Crystal	Symmetry	Functional	Calculated least direct gap [eV]
PbNb2O6	Pbcn	HSE06	4.29